Computed values

Task: estimate the DFT (PBEsol) result for KUF6 in R-3.
Answer: incompressibility 12 GPa

Task: estimate the DFT (PBEsol) result for hexagonal Mn5Au in P-62m, no. 189.
Answer: incompressibility 262 GPa

Task: estimate the PET-OMAD-S (machine-learned potential) result for orthorhombic Hf3Pt5 in Pbam, no. 55.
Answer: incompressibility 200 GPa

Q: What does MACE-MPA-0 (machine-learned potential) give for tetragonal Hf2VIn in P4/mmm, no. 123?
A: The incompressibility is 115 GPa.

Task: estimate the PET-MAD-S 1.6 (machine-learned potential) result for cubic BaMoS3 in Pm-3m, no. 221.
Answer: incompressibility 94 GPa

Q: What does PET-OMat-S (machine-learned potential) give for orthorhombic NbGa in Pnma, no. 62?
A: The incompressibility is 147 GPa.

Task: estimate the MACE-MPA-0 (machine-learned potential) result for hexagonal ordered VRhGa0.5Al0.5 in P-6m2, no. 187.
Answer: incompressibility 171 GPa

Q: What does HSE06 hybrid DFT give for hexagonal LaPt in P63/mmc, no. 194?
A: The incompressibility is 86 GPa.